Calculated properties

Task: estimate the B3LYP result for tetragonal Li₄AgBr₅ (space group I4/mmm, no. 139) (P = 1 GPa).
Answer: computed E_g 3.3 eV

Q: What does PET-OMAD-S (machine-learned potential) give for tetragonal Ta₂Si (space group I4/mcm, no. 140) (+0.5% biaxial strain parallel to (001))?
A: The cell volume per atom is 16 Å^3/atom.

Q: What does HSE06 give for cubic Na₆CdI₈ (space group Fm3̄m, no. 225)?
A: The computed minimum vertical band gap is 3.654 eV.

Q: What does LDA give for monoclinic MnFe₂Ni₃ (space group C2/m, no. 12)?
A: The density of states within about 0.4 eV of the Fermi energy is 1.286 states/eV per atom, the spin polarization near E_F is 14.54 % and the largest local spin magnetic moment μ_spin is 2.154 Bohr magnetons.

Q: What does PBE give for tetragonal AgScSe₂ (space group I4₁/amd, no. 141) (+1% uniaxial strain parallel to [110])?
A: The cell volume per atom is 23 Å^3/atom.

Task: estimate the PBEsol result for KBe2BO3F2 (space group R32) (+1.6% uniaxial strain along [11-20], other dimensions held) (remark: doubtful).
Answer: reciprocal of the direction-averaged inverse hole effective mass 2.639 m_e

Q: What does PBEsol give for a sheet of SnZr2TeS2Se3?
A: The workfunction is 5.4 eV.

Q: What does WC give for Mg2AgCd (space group Fm-3m) (at 8 GPa)?
A: The lowest optical phonon frequency at Γ (imaginary shown as negative) is 108.9 1/cm.